compound; method; remark; result
a-Ga20Ge50S30; r2SCAN with HSE06's shift; "a learned potential made the glass; this method failed a lab check: Tauc gap, between like materials"; calculated optical gap E_opt from Tauc extrapolation 0.740 eV
amorphous 75SiO2·13.6Al2O3·11.4CaO; r2SCAN with HSE06's shift; a learned potential made the glass; "calculated optical gap E_opt from Tauc extrapolation 6.73 eV; n(633 nm) 1.532"
amorphous 60.7TiO2·34.6SiO2·4.7Nb2O5; r2SCAN with HSE06's shift; a learned potential made the glass; "calculated optical gap E_opt from Tauc extrapolation 4.34 eV; n(633 nm) 2.020"
amorphous 57.1ZrO2·14.3Bi2O3·28.6TiO2; r2SCAN with HSE06's shift; a learned potential made the glass; "calculated optical gap E_opt from Tauc extrapolation 3.84 eV; n(633 nm) 2.329"
amorphous 47.1La2O3·52.9ZrO2; r2SCAN with HSE06's shift; a learned potential made the glass; "calculated optical gap E_opt from Tauc extrapolation 5.11 eV; n(633 nm) 2.103"
a-Ge23Sb29Te9S39; r2SCAN with HSE06's shift; "a learned potential made the glass; this method failed a lab check: Tauc gap, between like materials"; calculated optical gap E_opt from Tauc extrapolation 0.833 eV
amorphous B38Na34Si28 oxide; r2SCAN with HSE06's shift; a learned potential made the glass; "calculated optical gap E_opt from Tauc extrapolation 6.29 eV; n(633 nm) 1.472"
a-Si0.8B0.2O0.585N0.877; r2SCAN with HSE06's shift; a learned potential made the glass; "calculated optical gap E_opt from Tauc extrapolation 4.64 eV; n(633 nm) 1.793"
amorphous 68.4SiO2·15.8B2O3·15.8Y2O3; r2SCAN with HSE06's shift; a learned potential made the glass; "calculated optical gap E_opt from Tauc extrapolation 6.51 eV; n(633 nm) 1.613"
amorphous 27.4La2O3·48.4TiO2·24.2BaO; r2SCAN with HSE06's shift; a learned potential made the glass; "calculated optical gap E_opt from Tauc extrapolation 4.60 eV; n(633 nm) 2.051"
amorphous Zr37La36Hf27 oxynitride with 10% N; r2SCAN with HSE06's shift; a learned potential made the glass; "calculated optical gap E_opt from Tauc extrapolation 4.18 eV; n(633 nm) 2.167"
a-Si0.9Ca0.1O1.502N0.265; r2SCAN with HSE06's shift; a learned potential made the glass; "calculated optical gap E_opt from Tauc extrapolation 5.96 eV; n(633 nm) 1.591"
a-Al0.39Si0.35B0.26O0.67N0.67; r2SCAN with HSE06's shift; a learned potential made the glass; "calculated optical gap E_opt from Tauc extrapolation 5.11 eV; n(633 nm) 1.779"
amorphous 46Bi2O3·54PbO; r2SCAN with HSE06's shift; a learned potential made the glass; "calculated optical gap E_opt from Tauc extrapolation 2.92 eV; n(633 nm) 2.410"
amorphous Si79Al13Y8 oxide; r2SCAN with HSE06's shift; a learned potential made the glass; "calculated optical gap E_opt from Tauc extrapolation 6.57 eV; n(633 nm) 1.525"
a-Hf0.43Si0.29Al0.28O0.854N0.671; r2SCAN with HSE06's shift; a learned potential made the glass; "calculated optical gap E_opt from Tauc extrapolation 3.98 eV; n(633 nm) 2.111"